isolated Ne⁰–Cs⁰ atom pair, lowest-energy state found, separate α and β spatial orbitals / scalar-relativistic r²SCAN / expectation value of S² (3.25 Å apart) 0.75
isolated Na⁰–Ag⁰ atom pair, lowest-energy state found, separate α and β spatial orbitals / scalar-relativistic r²SCAN / expectation value of S² (0.2 Å apart) 2.02 / expectation value of S² (0.25 Å apart) 2.02 / expectation value of S² (0.3 Å apart) 2.01 / expectation value of S² (0.35 Å apart) 2.01 / expectation value of S² (0.4 Å apart) 2.20 / expectation value of S² (0.45 Å apart) 2.01
an isolated pair of neutral Be and Cu atoms, lowest electronic state found, spin-unrestricted / scalar-relativistic r²SCAN / expectation value of S² (0.35 Å apart) 3.75 / expectation value of S² (0.4 Å apart) 3.75 / expectation value of S² (0.45 Å apart) 3.75 / expectation value of S² (0.5 Å apart) 3.75 / expectation value of S² (0.6 Å apart) 3.75 / expectation value of S² (0.7 Å apart) 0.76
isolated Co⁰–Hg⁰ atom pair, lowest-energy state found, separate α and β spatial orbitals / scalar-relativistic r²SCAN / expectation value of S² (0.8 Å apart) 0.77 / expectation value of S² (0.9 Å apart) 0.82 / expectation value of S² (1 Å apart) 1.59 / expectation value of S² (1.1 Å apart) 2.07 / expectation value of S² (1.2 Å apart) 3.82 / expectation value of S² (1.3 Å apart) 0.77
an isolated pair of neutral Zn and Br atoms, lowest electronic state found, spin-unrestricted / scalar-relativistic r²SCAN / expectation value of S² (0.25 Å apart) 0.76 / expectation value of S² (0.3 Å apart) 0.75 / expectation value of S² (0.35 Å apart) 0.75 / expectation value of S² (0.4 Å apart) 0.76 / expectation value of S² (0.45 Å apart) 3.76 / expectation value of S² (0.5 Å apart) 0.75
isolated Mn⁰–Re⁰ atom pair, lowest-energy state found, separate α and β spatial orbitals / scalar-relativistic r²SCAN / expectation value of S² (2.2 Å apart) 5.28
isolated Li⁰–Ru⁰ atom pair, lowest-energy state found, separate α and β spatial orbitals / scalar-relativistic r²SCAN / expectation value of S² (0.35 Å apart) 0.75 / expectation value of S² (0.4 Å apart) 0.75 / expectation value of S² (0.45 Å apart) 0.75 / expectation value of S² (0.5 Å apart) 0.75 / expectation value of S² (0.6 Å apart) 0.75 / expectation value of S² (0.7 Å apart) 0.75
isolated Ne⁰–Br⁰ atom pair, lowest-energy state found, separate α and β spatial orbitals / scalar-relativistic r²SCAN / expectation value of S² (2.8 Å apart) 0.75
isolated Se⁰–Sn⁰ atom pair, lowest-energy state found, separate α and β spatial orbitals / scalar-relativistic r²SCAN / expectation value of S² (2.2 Å apart) 0.00
isolated W⁰–Tl⁰ atom pair, lowest-energy state found, separate α and β spatial orbitals / scalar-relativistic r²SCAN / expectation value of S² (0.45 Å apart) 0.75 / expectation value of S² (0.5 Å apart) 0.75 / expectation value of S² (0.6 Å apart) 0.76 / expectation value of S² (0.7 Å apart) 0.78 / expectation value of S² (0.8 Å apart) 0.79 / expectation value of S² (0.9 Å apart) 0.83
isolated Ti⁰–Kr⁰ atom pair, lowest-energy state found, separate α and β spatial orbitals / scalar-relativistic r²SCAN / expectation value of S² (2 Å apart) 6.00 / expectation value of S² (2.2 Å apart) 6.00 / expectation value of S² (2.4 Å apart) 6.00 / expectation value of S² (2.6 Å apart) 6.00 / expectation value of S² (2.8 Å apart) 6.00 / expectation value of S² (3 Å apart) 6.00
an isolated pair of neutral S and Y atoms, lowest electronic state found, spin-unrestricted / scalar-relativistic r²SCAN / expectation value of S² (0.2 Å apart) 0.75 / expectation value of S² (0.25 Å apart) 0.75 / expectation value of S² (0.3 Å apart) 0.75 / expectation value of S² (0.35 Å apart) 0.75 / expectation value of S² (0.4 Å apart) 0.75 / expectation value of S² (0.45 Å apart) 0.75
isolated Na⁰–Ge⁰ atom pair, lowest-energy state found, separate α and β spatial orbitals / scalar-relativistic r²SCAN / expectation value of S² (1.6 Å apart) 3.75 / expectation value of S² (1.8 Å apart) 3.75 / expectation value of S² (2 Å apart) 3.75 / expectation value of S² (2.2 Å apart) 3.75 / expectation value of S² (2.4 Å apart) 3.75
an isolated pair of neutral Ar and Ti atoms, lowest electronic state found, spin-unrestricted / scalar-relativistic r²SCAN / expectation value of S² (1.8 Å apart) 6.00 / expectation value of S² (2 Å apart) 6.00 / expectation value of S² (2.2 Å apart) 6.00 / expectation value of S² (2.4 Å apart) 6.00 / expectation value of S² (2.6 Å apart) 6.00 / expectation value of S² (2.8 Å apart) 6.00
isolated neutral Cl–Cl diatomic system, lowest-energy state found, separate α and β spatial orbitals / scalar-relativistic r²SCAN / expectation value of S² (1 Å apart) 0.00 / expectation value of S² (1.1 Å apart) 0.00 / expectation value of S² (1.2 Å apart) 0.00 / expectation value of S² (1.3 Å apart) 0.00 / expectation value of S² (1.4 Å apart) 0.00 / expectation value of S² (1.5 Å apart) 0.00
an isolated pair of neutral Ar and Rb atoms, lowest electronic state found, spin-unrestricted / scalar-relativistic r²SCAN / expectation value of S² (1.1 Å apart) 3.75 / expectation value of S² (1.2 Å apart) 0.76 / expectation value of S² (1.3 Å apart) 0.97 / expectation value of S² (1.4 Å apart) 0.75 / expectation value of S² (1.5 Å apart) 0.75 / expectation value of S² (1.6 Å apart) 0.75
isolated V⁰–Y⁰ atom pair, lowest-energy state found, separate α and β spatial orbitals / scalar-relativistic r²SCAN / expectation value of S² (2 Å apart) 2.21 / expectation value of S² (2.2 Å apart) 6.55
isolated F⁰–Ar⁰ atom pair, lowest-energy state found, separate α and β spatial orbitals / scalar-relativistic r²SCAN / expectation value of S² (0.8 Å apart) 0.75 / expectation value of S² (0.9 Å apart) 0.75 / expectation value of S² (1 Å apart) 0.75 / expectation value of S² (1.1 Å apart) 0.75 / expectation value of S² (1.2 Å apart) 0.75 / expectation value of S² (1.3 Å apart) 0.75
isolated Be⁰–Nb⁰ atom pair, lowest-energy state found, separate α and β spatial orbitals / scalar-relativistic r²SCAN / expectation value of S² (0.35 Å apart) 3.75 / expectation value of S² (0.4 Å apart) 3.75 / expectation value of S² (0.45 Å apart) 0.76 / expectation value of S² (0.5 Å apart) 0.76 / expectation value of S² (0.6 Å apart) 0.76 / expectation value of S² (0.7 Å apart) 0.76
an isolated pair of neutral Sn and Xe atoms, lowest electronic state found, spin-unrestricted / scalar-relativistic r²SCAN / expectation value of S² (1.4 Å apart) 2.01 / expectation value of S² (1.5 Å apart) 2.01 / expectation value of S² (1.6 Å apart) 2.01 / expectation value of S² (1.8 Å apart) 2.01 / expectation value of S² (2 Å apart) 2.01 / expectation value of S² (2.2 Å apart) 2.01
an isolated pair of neutral Rh and I atoms, lowest electronic state found, spin-unrestricted / scalar-relativistic r²SCAN / expectation value of S² (1.4 Å apart) 2.01 / expectation value of S² (1.5 Å apart) 2.01 / expectation value of S² (1.6 Å apart) 2.01 / expectation value of S² (1.8 Å apart) 2.01 / expectation value of S² (2 Å apart) 2.01 / expectation value of S² (2.2 Å apart) 2.01
an isolated pair of neutral C and P atoms, lowest electronic state found, spin-unrestricted / scalar-relativistic r²SCAN / expectation value of S² (0.3 Å apart) 0.76 / expectation value of S² (0.35 Å apart) 0.76 / expectation value of S² (0.4 Å apart) 0.76 / expectation value of S² (0.45 Å apart) 0.76 / expectation value of S² (0.5 Å apart) 0.76 / expectation value of S² (0.6 Å apart) 0.76
isolated Sb⁰–Ta⁰ atom pair, lowest-energy state found, separate α and β spatial orbitals / scalar-relativistic r²SCAN / expectation value of S² (1.5 Å apart) 2.49 / expectation value of S² (1.6 Å apart) 2.72 / expectation value of S² (1.8 Å apart) 2.01 / expectation value of S² (2 Å apart) 2.01 / expectation value of S² (2.2 Å apart) 2.04 / expectation value of S² (2.4 Å apart) 2.18
isolated Ti⁰–Cd⁰ atom pair, lowest-energy state found, separate α and β spatial orbitals / scalar-relativistic r²SCAN / expectation value of S² (2.2 Å apart) 6.01 / expectation value of S² (2.4 Å apart) 6.01 / expectation value of S² (2.6 Å apart) 6.01